At the HSE06@PBE level, SnGe4SiN8 (C2/m, monoclinic) (+2.4% biaxial strain parallel to (010), zero out-of-plane strain) shows a calculated VBM–CBM gap of 1.71 eV.
At the GW (G₀W₀@PBE) level, vacancy-ordered double perovskite Cs2TeCl6 (Fm-3m) (at 3 GPa) shows a calculated minimum direct band gap of 4.018 eV.
At the optB88-vdW level, wurtzite cadmium selenide (P6_3mc, hexagonal) ([0001] axis strained uniaxially by -1.5%) (remark: without LO-TO splitting) shows a highest phonon wavenumber at q = 0 (without LO–TO splitting) of 185 cm^-1.
According to AM05, cubic STO (Pm-3m, cubic) (-1.5% [001] uniaxial strain, lateral dimensions fixed) has a min. optical phonon freq. at Γ (imag. as negative) of -91.85 cm^-1.
At the rev-vdW-DF2 level, In2Te2S (R3m) shows a formation energy from the elements of -0.42 eV atom⁻¹.
According to SevenNet-l3i5 (machine-learned potential), NbSi5C5Sn (Pm, monoclinic) has a compression modulus of 112 GPa.
According to PW91, InAl2PAs2 (I-4m2, tetragonal) (under an applied pressure of 2 GPa) has a hole effective mass (harmonic mean over directions) of 0.204 m_e.
According to DFT (PBE), Tl3PBr6 (Fm-3m, cubic) (under an applied pressure of 1.5 GPa) has a cell length a of 11.04 Å, a ρ of 5.551 g cm⁻³, a mean nearest-neighbour distance of 2.860 Å, a minimum first-shell distance around Br of 2.544 Å, a distance from Br to its farthest first-shell neighbor of 2.544 Å and a relative volume change of -6.883 %.